First-principles data

1. gaseous As(NH2), name: amidoarsenic: PBE0-D3(BJ)//ωB97X-D3(BJ) (remark: not checked against measurements) VDE (anion) 0.70 eV
2. gaseous Zr(NEtMe)2, name: bis(ethylmethylamido)zirconium: PBE0-D3(BJ)//ωB97X-D3(BJ) (remark: not checked against measurements) VDE (anion) 0.33 eV
3. gaseous GeH2(PMe3), name: dihydrido(trimethylphosphine)germanium: B2GP-PLYP-D3(BJ)//ωB97X-D3(BJ) (remark: not checked against measurements; the ion is at best metastable) vertical photodetachment energy of the anion (loosely associated fragments) 1.23 eV
4. gaseous IrCl3Br, name: bromotrichloroiridium: r²SCAN-D4//ωB97X-D3(BJ) (remark: not checked against measurements) VDE (anion) 4.17 eV
5. gaseous VS2, name: vanadium disulfide: ωB97M-V//ωB97X-D3(BJ) (remark: not checked against measurements; spin-contaminated; not a one-electron transition, so may not be a spectrum's first strong band) VDE (anion) 3.11 eV
6. gaseous IrOCl3, name: trichlorooxoiridium: ωB97M-V//ωB97X-D3(BJ) (remark: not checked against measurements; a ground state's spin is unsure; lacks the spin-orbit correction) VDE (anion) 4.78 eV
7. gaseous PtOBr, name: bromooxoplatinum: ωB97M-V//ωB97X-D3(BJ) (remark: not checked against measurements) VDE (anion) 3.70 eV
8. gaseous MnH(CO)3, name: tricarbonylhydridomanganese: B2GP-PLYP-D3(BJ)//ωB97X-D3(BJ) (remark: not checked against measurements; spin-contaminated) VDE (anion) 1.70 eV
9. gaseous CoH, name: cobalt monohydride: B2GP-PLYP-D3(BJ)//ωB97X-D3(BJ) (remark: not checked against measurements; a ground state's spin is unsure; spin-contaminated; an electronic state is unsure) VDE (anion) 0.79 eV
10. gaseous MnI(CO), name: carbonyliodomanganese: B2GP-PLYP-D3(BJ)//ωB97X-D3(BJ) (remark: not checked against measurements; spin-contaminated; probably a little low, as the bonds to iodine come out too short) VDE (anion) 1.44 eV
11. gaseous CHI, name: iodomethylene: B2GP-PLYP-D3(BJ)//ωB97X-D3(BJ) (remark: not checked against measurements) VDE (anion) 1.87 eV
12. gaseous SiH2F2, name: difluorosilane: CCSD(T)//ωB97X-D3(BJ) (remark: not checked against measurements; the ion is at best metastable) VDE (anion) 1.50 eV